Relaxed structures from a DFT study of the gas-phase oxidative addition Ru(dmbd)(CO)2 + CH3CH2I → Ru(C2H5)(dmbd)I(CO)2; dmbd: 2,3-dimethylbutadiene

They can include metastable forms and fragments. Learned potentials proposed many of the starting structures.

A free molecule (10 C, 15 H, 1 I, 2 O and 1 Ru atoms, singlet), relaxed in ωB97X-D3(BJ):
29
pbc="F F F"
Ru -0.199 0.106 -0.559
C 1.348 -0.606 -1.845
H 2.188 0.08 -1.666
H 1.67 -1.602 -1.494
C 1.049 -0.665 -3.338
H 1.921 -1.042 -3.902
H 0.812 0.334 -3.736
H 0.201 -1.333 -3.569
C 1.458 -0.036 1.107
H 1.855 0.961 0.915
H 2.161 -0.871 1.052
C 0.205 -0.244 1.646
C -0.184 -1.557 2.281
H -1.239 -1.813 2.116
H -0.034 -1.468 3.37
H 0.447 -2.38 1.917
C -0.771 0.878 1.568
C -2.014 0.618 1.036
H -2.442 -0.383 0.983
H -2.695 1.453 0.85
C -0.395 2.25 2.061
H -0.99 3.029 1.568
H 0.664 2.482 1.907
H -0.602 2.278 3.145
C -0.754 -1.671 -0.615
O -1.068 -2.766 -0.734
C -1.301 0.553 -2.035
O -2.007 0.806 -2.891
I 0.716 2.608 -1.139
